crystal	case	theory	remark	minimum Ni-Ni interatomic distance in the cluster [Å]	shortest bond length to surface F [Å]	total Bader charge of the cluster [e]	cluster net spin magnetic moment from Hirshfeld analysis [μ_B]	E_adh, frozen free-cluster reference (positive = bound) [eV]
Ni_3/F-TiN(111) (full F layer on the next N sites)	lowest-energy 2D structure, lying flat	r2SCAN+rVV10	an idealized termination	2.20	2.03	0.81	3.0	1.16